| crystal | case | theory | remark | log10 of the uptake rate on TiN(100) over that on Si₃N₄ at 150 °C | log10 of the uptake rate on TiN(100) over that on Si₃N₄ at 250 °C |
|---|---|---|---|---|---|
| TiN(100) (bare) vs. a-Si₃N₄ (NH₂: 4.3 nm⁻², NH: 4.3 nm⁻²) | initial uptake of RuO4 after the inhibitor trimethoxy(phenyl)silane (100 Pa; a full layer wherever it stays), precursor partial pressure 10 Pa | transition-state theory on rev-vdW-DF2//r2SCAN+rVV10 (no better than guessing on published processes) | this method missed its lab check on sticking probabilities; first steps on ideal surfaces, not a film's selectivity; one patch of a glass that a learned potential made; the slab has a lower form; this approach missed its lab check on selectivity; uptake on TiN(100) may be too high | 9.5 | 9.0 |